DFT results

Task: estimate the r2SCAN+rVV10 result for the band of the bend of OH bonded to Hf and Si (one mode per cell) at the reacting site after the step O-HfCl(OH)2* + H2O → O-Hf(OH)3* + HCl (earlier: HfCl4 binds at O-H and loses Cl as HCl, then H2O replaces the grafted group's Cl with OH, releasing HCl (twice)) on α-cristobalite SiO2(101) with 4.9 single silanols per nm² (1.6 nm² cell) (remark: such values missed their lab check in r2SCAN+rVV10; the product may have lower forms).
Answer: vibrational frequency in the harmonic approximation 1003 cm⁻¹

Task: estimate the r2SCAN on r2SCAN+rVV10 geometries result for a surface Pt atom (bonded to 9 Pt, and to Si of the adsorbate; 0.1 Å above the adsorbate-free surface's top heavy atom) beside reacted SiH4 (split into SiH (on Pt) and 3 × H (on Pt)) on clean (111) surface of platinum (coverage 0.94 per nm²) (remark: other products may be lower).
Answer: ground-state q_Bader(Pt) -0.49 e and final-state Bader charge of Pt, including the core-hole charge -0.35 e

Task: estimate the harmonic transition-state theory on rev-vdW-DF2 result for the reaction Al(C2H5)3* → Al(C2H5)2* + C2H5* on Al-terminated γ-TiAl(110) precovered with 8.8 Cl per nm² (1.37 nm² cell) (remark: this method missed its lab check on clean surfaces' barriers; the surface itself rearranges; the layer rearranges into a lower form than its reference; an adsorbed state may be short-lived; counts from the reactant's rearranged layer; the top may be too high, as its layer is in a higher form than the reactant's; the search may have missed a lower arrangement of the layer; may include a further rebuilding of the surface; the layer is metastable; may be too fast, as any rise to the separated fragments isn't counted).
Answer: log10 k_fwd (s⁻¹) at 200 °C 6.7, log10 k_fwd (s⁻¹) at 300 °C 7.5 and log10 k_fwd (s⁻¹) at 400 °C 8.1

Task: estimate the DFT (PBEsol) result for the band of the rock of CH3 bonded to C (mixed with the twist of CH2 bonded to Al and C; the higher in wavenumber of 2 such; one mode per cell) at the reacting site after the step O-H* + AlEt3 → O-AlEt2* + C2H6 on hydroxylated (-111)-oriented monoclinic HfO2 surface with 2.3 × 10¹⁴ terminal and 2.3 × 10¹⁴ bridging OH per cm² (1.3 nm² cell) (remark: such values missed their lab check in r2SCAN+rVV10; the product may have lower forms).
Answer: vibrational frequency in the harmonic approximation 1144 cm⁻¹

Task: estimate the RPBE//rev-vdW-DF2 result for the bond-breaking step CH3OH* → CH2OH* + hydrogen adatom on ruthenium (0001) with a preadsorbed CO density of 5.9 nm⁻² (1.02 nm² cell) (remark: not checked against measurements).
Answer: ΔEr (each adsorbed species calculated separately) 0.33 eV

Task: estimate the ωB97M-V//ωB97X-D3(BJ) result for the gas-phase dissociation NbPhF4⁻ → NbPhF3⁻ + F (remark: not checked against measurements; a ground state's spin is unsure).
Answer: D(0 K) 5.92 eV

Task: estimate the r2SCAN+rVV10//rev-vdW-DF2 result for CH3CCHCCH3* → CH3CCHCCH2* + H* on the Al-terminated NiAl(100) surface (remark: the same calculation in rev-vdW-DF2 missed its lab check).
Answer: forward activation barrier from the adsorbed reactant 1.26 eV

Task: estimate the DFT (r2SCAN) result for gallium vacancy in the vicinity of the interface between a pseudomorphic Al0.5Ga0.5N layer and GaN(0001) (3.6 Å into the GaN from interface 1, the Ga face, (0001), of GaN against Al0.5Ga0.5N, at a site bonded to 4 N) (remark: one site in one model; the same calculation in HSE06 missed its lab check).
Answer: thermodynamic charge-state transition energy (0/-1) from the valence band top of GaN 0.93 eV, thermodynamic charge-state transition energy (-1/-2) from the valence band top of GaN 1.33 eV and thermodynamic charge-state transition energy (-2/-3) from the valence band top of GaN 1.74 eV

Task: estimate the optB86b-vdW on r2SCAN geometries result for a Cr-for-Ta substitution (CrTa) in tantalum carbide Ta2C (P-3m1).
Answer: magnetic moment on the Cr atom 0 μ_B

Q: What does hybrid DFT (HSE06) give for interstitial hydrogen in amorphous gallium zinc oxide (Ga:Zn = 1:2) (mean over 4 sites with 1 Ga + 1 Zn around the site) (remark: a learned potential made the glass; not checked against measurements; in r2SCAN it would probably ionise first at some sites)?
A: The lowest Em for one H jump from metal to metal, charge -1 is 0.85 eV.

Q: What does DD-r2SCAN give for Si on Ge's site next to interstitial F in diamond-cubic Ge (Fd-3m) (in its lowest form at each charge)?
A: The transition level (−/+) above Ev is 0.07 eV, the dε(+1/-1)/dP, referenced to the VBM is -34 meV/GPa and the rate of change with pressure of EC − ET for the (+1/-1) level is 82 meV/GPa.

Task: estimate the HSE06 (partly with r2SCAN force constants) + T-matrix and Boltzmann transport result for a Cu-for-Sn substitution (CuSn) in cassiterite (SnO2) (charge -1, 2 unpaired electrons, no free-carrier scattering, 1e20 defects/cm³, averaged over directions) (remark: the same calculation in r2SCAN missed its lab check on dopants that give free carriers; the defect's scattering is probably a little low; leaves out scattering by the defect's spin or reorientation).
Answer: lattice thermal conductivity reduction at room temperature 13 % and extra thermal resistivity at room temperature 3.1 m K/kW

Q: What does PBEsol ΔSCF on r2SCAN+rVV10 geometries give for a surface Al atom (bonded to 4 O, and to O of the adsorbate; 1.6 Å below the adsorbate-free surface's top heavy atom) beside intact adsorbed acetic acid on hydroxylated α-Al2O3(0001) surface with 5.1 terminal and 5.1 bridging OH groups per nm² (coverage 0.73 per nm²) (remark: a bond of the surface opens)?
A: The aluminum 2p3/2 core-electron binding energy shift (ΔCEBE) from the same level in the substrate is 0.74 eV.

Q: What does PBE0-D3(BJ)/SMD//B3LYP-D4 give for the aqueous cleavage of the Ge-O bond of Ge(OGeH3)2(OH)-OGeH3 (a cluster model of GeO2) by HF with H3O⁺ (3 further explicit waters, etchant at 1 mol/L, its parts already together, associative path) (remark: this method missed its lab check; the change with temperature is unreliable)?
A: The per-bond log10 TST rate (rate in s⁻¹) for 1 M preassociated etchant at T = 80 °C is 5.9.

Q: What does harmonic transition-state theory on rev-vdW-DF2 give for the reaction NiCp(NO)* → Ni(Cp)* + NO* on Si-terminated NiSi2(111) precovered with 2.6 N(CH3)2 per nm² (1.15 nm² cell) (remark: this method missed its lab check on clean surfaces' barriers; may be too fast, as any rise to the separated fragments isn't counted)?
A: The log10 k_fwd (s⁻¹) at 200 °C is 8.2, the log10 k_fwd (s⁻¹) at 300 °C is 9.0, the log10 k_fwd (s⁻¹) at 400 °C is 9.5 and the log10(sr) at 300 °C, with sr the reactive sticking coefficient without blocking by the layer is 0.0.

Q: What does DFT (r2SCAN) give for an extra Co atom in amorphous MgSiO3 (charge -1, Fermi level at mid-gap, mean over cells' lowest sites) (remark: not checked against measurements; a learned potential made the glass; the glass settled further in some cells)?
A: The E_sol (ref. bulk Co) is 3.85 eV and the solution energy relative to a free Co atom is -0.77 eV.

Q: What does rev-vdW-DF2 give for MoCp(CO)2(NO) adsorbed on Mo(110) precovered with 4.6 NH per nm² (1.75 nm² cell) (remark: an adsorbed state may be short-lived)?
A: The net QTAIM charge on the adsorbate is -2.98 e, the work function change upon adsorption, ΔΦ is -0.18 eV and the highest adsorbate normal-mode frequency (harmonic approximation) is 3163 cm⁻¹.

Q: What does r2SCAN + defect scattering theory give for the complex formed by a Cl interstitial and a Ca monovacancy (Cl_i–V_Ca) in calcium silicide CaSi2 (R-3m) (remark: not checked against measurements)?
A: The direction-averaged residual resistivity per atomic percent in the dilute limit is 72.3 μΩ cm per at.%, the a-axis residual resistivity per atomic percent in the dilute limit is 49.5 μΩ cm per at.% and the c-axis residual resistivity per atomic percent in the dilute limit is 118 μΩ cm per at.%.

Task: estimate the DD-r2SCAN result for an Ir-for-Al substitution (IrAl) in wurtzite AlN (net spin 1 μB at charge +1 and 2 μB at charge 0) (remark: such values missed their lab check).
Answer: structural relaxation energy of the q = +1 state from the atomic positions of the q = 0 state 0.73 eV, Huang–Rhys factor in charge state +1, starting from the geometry of charge state 0 13, effective mode energy in charge state +1, one-dimensional +1/0 configuration coordinate 48 meV, structural relaxation energy of the q = 0 state from the atomic positions of the q = +1 state 0.76 eV, Huang–Rhys factor in charge state 0, starting from the geometry of charge state +1 13 and effective mode energy in charge state 0, one-dimensional +1/0 configuration coordinate 48 meV

Q: What does hybrid DFT (HSE06) give for Mo on Ti's site in rutile TiO2 (P42/mnm) (charge +1, spin 1/2, about Cs symmetry) (remark: its structure isn't quite that of the measured centre)?
A: The total net spin on molybdenum atoms is 0.79 electrons, the total net spin on oxygen atoms is 0.13 electrons and the total net spin on titanium atoms is 0.08 electrons.

Task: estimate the r2SCAN+rVV10 result for the band of the Mo-O stretch of O bonded to Mo (the lower in wavenumber of 2 such; one mode per cell) at the reacting site after the step O-H* + O-MoO2Cl* → (O)2MoO2* + HCl (earlier: MoO2Cl2 binds at O-H and loses Cl as HCl) on amorphous InGaZnO4 surface carrying 6.9 × 10¹⁴ OH/cm² (1.2 nm² cell) (remark: not checked against measurements; one small patch, and a learned potential made the glass; the product may have lower forms).
Answer: IR band intensity per simulation cell (electric field along the surface normal) 88 km/mol

Q: What does one-shot HSE06 on r2SCAN+rVV10 orbitals and geometries give for an isolated slab with 5 metal-atom layers built from bulk P21/c Hf0.5Zr0.5O2 in the (111) orientation (Hf and Zr in alternate planes, with 3 NH3 taken up on each face per 49 Å² cell) (remark: not checked against measurements; sensitive to the arrangement of H; the k-mesh can miss a band edge)?
A: The electron affinity from the bulk CBM, averaged over both surfaces is -0.21 eV.

Task: estimate the HSE06 on r2SCAN geometries result for hexagonal AlN (P63mc) with S substituting for 6.25% of the N atoms (3.0×10²¹ cm⁻³) (periodic array of neutral dopants, at the undoped r2SCAN lattice, no spin-orbit coupling) (remark: not checked against measurements).
Answer: doping-induced shift of the lowest level of the split conduction band edge (minority spin) -0.431 eV, spectral weight w of the lowest-lying sublevel of the minority-spin conduction-band edge 54 %, dopant-induced shift ΔE of the second-lowest sublevel of the minority-spin conduction-band edge 0.596 eV and spectral weight of the second-lowest CBM-derived level (minority spin) 35 %

Task: estimate the DFT (r2SCAN) result for a freestanding 0.87 nm (0001) film of tantalum silicide TaSi2 (P6_222) (4 atomic layers).
Answer: DOS at EF 0.608 states/(eV atom)

Q: What does LAK with a full core hole on r2SCAN geometries give for an O atom (neighbours In at 2.12 Å (which has 6 O), In at 2.16 Å (6 O), In at 2.17 Å (6 O), In at 2.26 Å (5 O)) in amorphous In-Ga-Zn-O (In:Ga:Zn = 4:1:1) (defect-free, quenched sample 5, 1 eV broadening, energy scale calibrated to ZnO's measured peak) (remark: not checked against measurements; a learned potential made the glass)?
A: The O K-edge XAS peak cross-section (1st of 2 peaks) is 0.79 Mb and the O K-edge XAS peak cross-section (peak 2 of 2) is 1.01 Mb.

Q: What does RPBE//rev-vdW-DF2 give for the reaction SiH3Cl* → SiH2Cl* + H* on Si-terminated NbSi2(10-12) precovered with 16.3 F per nm² (1.53 nm² cell) (remark: the layer has a lower arrangement that the search missed; the surface itself rearranges; the layer rearranges into a lower form than its reference; may include a further rebuilding of the surface; only an estimate, as no saddle converged)?
A: The apparent activation barrier, referenced to the gas-phase reactant is 2.07 eV and the ΔEa,app (covered − clean), with gas-phase reference states is 2.26 eV.

Task: estimate the PW6B95-D3(BJ)//ωB97X-D3(BJ) result for the gas-phase reaction Ga(C2H5)2(NH2) + NH3 → Ga(C2H5)(NH2)2 + C2H6 (remark: the same calculation in ωB97M-V missed its lab check on activation energies).
Answer: activation enthalpy ΔH‡ at 298 K for the singlet pathway from isolated reactants 90.9 kJ mol⁻¹

Q: What does HSE06 (relaxed in HSE06) give for molecular O2 trapped interstitially in an amorphous In/Ga/Zn oxide, In:Ga:Zn = 4:2:3 (at a site beside a void where it rests at charge 0 as a triplet O2 molecule, with O bonded to Zn at 2.32 Å, Zn at 2.37 Å, and O bonded to Zn at 2.23 Å, Fermi level at the conduction band minimum, against O2 gas) (remark: a learned potential made the glass; not checked against measurements, and a related check on crystals missed; without dispersion; one site in one model)?
A: The defect formation energy, q = -2 is 0.40 eV.

Q: What does hybrid DFT (HSE06) give for a Si atom (bonded to 1 O at 1.70 Å and 2 Si at 2.42 to 2.43 Å; 0.0 Å from the defect's centre; 0.1 Å into the Si from the Si/SiO2 interface at the channel's lower face) at a Si dangling bond (backed by two Si and one O) (charge -1; 0.1 Å into the Si from the Si/SiO2 interface at the channel's lower face) in a stack of ZrO2/SiO2/Si(001) (remark: one small model of the interface)?
A: The net charge on Si from ground-state IAO population analysis is 0.20 e.

Task: estimate the r2SCAN+rVV10 on rev-vdW-DF2 geometries result for an ordered monolayer of the amine C18H39N (R-NH2 → RNH2*, R = octadecyl) on bare WC(0001), ending in W (remark: not checked against measurements; a small difference, which magnifies errors).
Answer: energy change per molecule added on taking the packing density from 3.90 to 4.55 per nm² (negative if energy is released) -2.3 eV and energy change per molecule added on taking the packing density from 4.55 to 5.47 per nm² (negative if energy is released) -1.9 eV

Task: estimate the LAK on r2SCAN geometries result for an In atom (bonded to 6 O at 2.08 to 2.35 Å) in amorphous indium zinc oxide with an atomic In:Zn ratio of 2:1 (defect-free, quenched sample 8) (remark: such values missed their lab check, which had only other elements; a learned potential made the glass).
Answer: ¹¹⁵In nuclear quadrupole coupling constant (C_Q) -87 MHz

Task: estimate the DFT (r2SCAN) result for diffusion of the pair of substitutional S and a vacancy on Si sites along the (111) twin boundary in MnP-type NiSi (remark: not checked against measurements).
Answer: segregation energy relative to the same defect in bulk NiSi (negative = favourable) -1.14 eV